DFT results

formula	symmetry	system	theory	remark	result
Ti2CO	R3m, No. 160	-	HSE06	-	elastic modulus C33 560.6 GPa; elastic modulus C44 110.6 GPa; Poisson's ratio νH in the Hill approximation 0.237; longitudinal sound velocity vl (polycrystalline) 9.374 km/s; shear sound speed (polycrystalline) 5.500 km/s; Debye temperature ΘD from the average sound velocity 845.6 K
In3Sn	Pmmn, No. 59	-	PBEsol	-	V/N 26.0 Å3/atom
SrLa2S2F4	I4/mmm, No. 139	+0.5% biaxial strain in the (001) plane	HISS+SOC	-	calculated Eg (direct) 3.102 eV; energy relative to the unstrained structure 0.453 meV/atom; average in-plane stress (σxx + σyy)/2 (tensile > 0) 0.797 GPa
Pt4AgTi5	Pmmm, No. 47	-	MS-PBEl	doubtful: it includes the strain energy of another functional's geometry	formation energy -0.79 eV/atom
RbTlO	R3m, No. 160	-	PBEsol	-	directional harmonic mean hole mass ⟨1/mh*⟩⁻¹ 1.830 mₑ; G_VRH 13.84 GPa; Hill-averaged Young's modulus 35.66 GPa; elastic modulus C11 50.10 GPa; elastic modulus C12 21.96 GPa
Zn6Te5S	Cm	-	rVV10	-	formation energy -0.38 eV/atom
InGa2Te2	R3m	-	r2SCAN	-	Debye temperature ΘD from the average sound velocity 211.4 K
In5GaAs3PSb2	P1, No. 1	-	PBEsol	-	V/N 28.7 Å3/atom
In2AlN3	P-3m1, No. 164	+1.6% biaxial strain in the (0001) plane	HSE06	-	calculated bandgap energy 1.97 eV
Rh2ZnAl	Fm-3m	+2% uniaxial strain along [001]	HISS	-	lowest Γ-point phonon frequency excluding acoustic modes (imaginary reported as negative) 205.1 cm^-1
Li3UO4	I4/mmm, No. 139	-	HSE06	-	net magnetization 0.12 Bohr magnetons per atom
Hf10PbSi	C2/m, No. 12	on the lattice of Ti10PbSi	SevenNet-0 (machine-learned potential)	doubtful: it relaxed to a cell whose proportions differ from the given one's by over 8%; without LO-TO splitting	maximum zone-center phonon frequency (no LO-TO splitting) 365 cm^-1
ZrAuZn2	Fm-3m, No. 225	-	r2SCAN	-	density ρ 10.58 g cm⁻³; average nearest-neighbor distance 2.774 Å; a-axis lattice constant 6.406 Å; ⟨dNN⟩ (Zr site, 8-fold coordination) 2.774 Å
TaRh3	P63/mmc, No. 194	-	r2SCAN	-	lowest Γ-point phonon frequency excluding acoustic modes (imaginary reported as negative) 103.3 cm^-1
Ba2SrO3	Immm, No. 71	-	rigid-ion Morse (force field)	-	B0 62 GPa
Zn2PN3	Cmc21, No. 36	+2% uniaxial strain along [100]	PBEsol	-	lowest Γ-point phonon frequency excluding acoustic modes (imaginary reported as negative) 127.1 cm^-1; mean high-frequency relative permittivity 5.477; long-wavelength refractive index n∞ averaged over polarisation directions 2.340
SnCoGe	F-43m, No. 216	-	PBEsol	doubtful	mean carrier speed at the Fermi energy 5.881 10⁵ m/s
Mn2Fe2PdCo	P2/m, No. 10	-	PBEsol	doubtful	B0 151 GPa
KLi2SbSe4	I-42m	-	PBEsol	-	electron effective mass m* 0.48 mₑ
CsRb2AsF6	R3	-	HSE06	-	lowest Γ-point phonon frequency excluding acoustic modes (imaginary reported as negative) 58.29 cm^-1
Sr3GaO	Pm-3m, No. 221	-	LDA	-	B0 48 GPa
CaPdTe	P-6m2, No. 187	-	vdW-DF3-opt1	-	DOS within ~0.2 eV of EF 0.212 states/eV per atom; mean carrier speed at the Fermi energy 4.084 10⁵ m/s
BaIrZn3	I4mm, No. 107	-	WC	doubtful: it includes the strain energy of another functional's geometry	formation energy -0.15 eV/atom
Al2CS	P-4m2	at 4.5 GPa	PET-OMat-S (machine-learned potential)	-	V/N 14.9 Å3/atom